With HSE, we obtain for the N(O)-H(i) associate in α-alumina (space group R-3c, rhombohedral) (charge-state-specific ground-state geometry) (remark: not checked against measurements) a ΔE_f (q = 0) at a hydrostatic volume change ΔV/V_0 = -1.5% of 85 meV, a ΔE_f (q = 0) at a hydrostatic volume change ΔV/V_0 = +1.5% of -84 meV, an E_form(ε_biax = -2%) − E_form(ε_biax = 0), (001) plane, q = 0 of 136 meV, an E_form(ε_biax = +2%) − E_form(ε_biax = 0), (001) plane, q = 0 of -132 meV, an E_form(ε = -1%) − E_form(ε = 0), uniaxial σ ∥ [100], q = 0, lowest-energy orientation of 17 meV and an E_form(ε = +1%) − E_form(ε = 0), uniaxial σ ∥ [100], q = 0, lowest-energy orientation of -35 meV. With HSE, we obtain for the Li(Zn)-V(O) associate in zinc oxide (charge-state-specific ground-state geometry) (remark: not checked against measurements) a ΔE^f (q = -1, E_F = E_v, hydrostatic, ΔV/V_0 = -1.5%) of -140 meV, a ΔE^f (q = -1, E_F = E_v, hydrostatic, ΔV/V_0 = +1.5%) of 118 meV, a strain-induced shift in formation energy under -2% in-plane biaxial strain on (001), q = -1, E_F = E_VBM of -197 meV, a change in defect formation energy at -1% strain under uniaxial stress along [100] for charge state -1, most favorable orientation, Fermi level at the VBM of -66 meV and a change in defect formation energy at +1% strain under uniaxial stress along [100] for charge state -1, most favorable orientation, Fermi level at the VBM of -6 meV. With HSE, we obtain for the point defect Os(i) in silicon (charge-state-specific ground-state geometry) a ΔE^f (q = +1, E_F = E_v, hydrostatic, ΔV/V_0 = -1.5%) of 19 meV, a ΔE^f (q = +1, E_F = E_v, hydrostatic, ΔV/V_0 = +1.5%) of -16 meV, a formation energy relative to the unstrained crystal at -2% biaxial strain in the (001) plane, most stable orientation, defect charge +1, Fermi energy at the valence band edge of 53 meV, a formation energy relative to the unstrained crystal at +2% biaxial strain in the (001) plane, most stable orientation, defect charge +1, Fermi energy at the valence band edge of 91 meV, a change in defect formation energy at -1% strain under uniaxial stress along [110] for charge state +1, most favorable orientation, Fermi level at the VBM of 63 meV and a change in defect formation energy at +1% strain under uniaxial stress along [110] for charge state +1, most favorable orientation, Fermi level at the VBM of 22 meV. Calculations on the H(i)-H(i) associate in sinoite (disilicon dinitride oxide) (charge-state-specific ground-state geometry) with HSE (remark: the pair may not be bound; not checked against measurements) yield a ΔE^f (q = +2, E_F = E_v, hydrostatic, ΔV/V_0 = -1.5%) of -77 meV, a ΔE^f (q = +2, E_F = E_v, hydrostatic, ΔV/V_0 = +1.5%) of 46 meV, a strain-induced shift in formation energy under -2% in-plane biaxial strain on (001), q = +2, E_F = E_VBM of -266 meV, a strain-induced shift in formation energy under +2% in-plane biaxial strain on (001), q = +2, E_F = E_VBM of 32 meV, a change in defect formation energy at -1% strain under uniaxial stress along [100], charge state +2, Fermi level at the VBM of -33 meV and a change in defect formation energy at +1% strain under uniaxial stress along [100], charge state +2, Fermi level at the VBM of 30 meV. With HSE, we obtain for the point defect Be(Ga) in gallium nitride (charge-state-specific ground-state geometry) (remark: not checked against measurements) a ΔE_f (q = 0) at a hydrostatic volume change ΔV/V_0 = -1.5% of -68 meV, a ΔE_f (q = 0) at a hydrostatic volume change ΔV/V_0 = +1.5% of 58 meV, an E_form(ε_biax = -2%) − E_form(ε_biax = 0), (001) plane, q = 0 of -227 meV, an E_form(ε_biax = +2%) − E_form(ε_biax = 0), (001) plane, q = 0 of 205 meV, a change in defect formation energy at -1% strain under uniaxial stress along [100], charge state 0 of -37 meV and a change in defect formation energy at +1% strain under uniaxial stress along [100], charge state 0 of 36 meV. Calculations on Cl on C's site next to interstitial F in 4H-SiC (space group P63mc) (in its lowest form at each charge) with HSE (remark: not checked against measurements) yield a ΔE^f (q = +2, E_F = E_v, hydrostatic, ΔV/V_0 = -1.5%) of 384 meV, a ΔE^f (q = +2, E_F = E_v, hydrostatic, ΔV/V_0 = +1.5%) of -374 meV, a strain-induced shift in formation energy under -2% in-plane biaxial strain on (001), q = +2, E_F = E_VBM of 1085 meV, a strain-induced shift in formation energy under +2% in-plane biaxial strain on (001), q = +2, E_F = E_VBM of -749 meV, a change in defect formation energy at -1% strain under uniaxial stress along [100] for charge state +2, most favorable orientation, Fermi level at the VBM of 280 meV and a change in defect formation energy at +1% strain under uniaxial stress along [100] for charge state +2, most favorable orientation, Fermi level at the VBM of -139 meV. Calculations on the Cl(O)-H(i) associate in monoclinic zirconia (charge-state-specific ground-state geometry) with HSE (remark: not checked against measurements) yield a ΔE_f (q = 0) at a hydrostatic volume change ΔV/V_0 = -1.5% of 104 meV, a ΔE_f (q = 0) at a hydrostatic volume change ΔV/V_0 = +1.5% of -106 meV, an E_form(ε_biax = -2%) − E_form(ε_biax = 0), (001) plane, q = 0 of 473 meV, an E_form(ε_biax = +2%) − E_form(ε_biax = 0), (001) plane, q = 0 of -417 meV, a change in defect formation energy at -1% strain under uniaxial stress along [100], charge state 0 of 24 meV and a change in defect formation energy at +1% strain under uniaxial stress along [100], charge state 0 of -32 meV. With HSE, we obtain for the point defect Y(Ga) in monoclinic IGZO (space group P2/m, monoclinic) (chemically ordered cations, lowest-energy relaxed structure in each charge state) (remark: not checked against measurements) a ΔE_f (q = 0) at a hydrostatic volume change ΔV/V_0 = -1.5% of 222 meV, a ΔE_f (q = 0) at a hydrostatic volume change ΔV/V_0 = +1.5% of -216 meV, an E_form(ε_biax = -2%) − E_form(ε_biax = 0), (001) plane, q = 0 of 158 meV, an E_form(ε_biax = +2%) − E_form(ε_biax = 0), (001) plane, q = 0 of -95 meV, a change in defect formation energy at -1% strain under uniaxial stress along [100], charge state 0 of 3 meV and a change in defect formation energy at +1% strain under uniaxial stress along [100], charge state 0 of -2 meV.